First-principles data

Crystal & Space group & Functional & Volume [Å³/atom] \\
\hline
ordered Sn0.5Ge0.5O2 & I-4 & PBEsol & 18.7 \\